Calculated properties

| formula | case | functional | remark | mean bond distance of the stretching bonds [angstrom] | bond-projected interatomic force constant in Cartesian coordinates [eV/Å²] |
|---|---|---|---|---|---|
| α-cristobalite SiO2(101) slab bearing 4.9 single silanols (≡Si-OH) per square nanometer of surface | band of the antisymmetric C-H stretch of CH3 bonded to N (the higher in wavenumber of 2 such; 5 modes per cell) at the reacting site after the step Mg-O-H* + Hf(NMe2)4 → Mg-O-Hf(NMe2)3* + HNMe2 (earlier: MgCp2 binds at O-H and loses Cp as CpH, then H2O replaces the grafted group's Cp with OH, releasing CpH), cell area 1.6 nm² | r²SCAN+rVV10 | the product may have lower forms | 1.095 | 29.2 |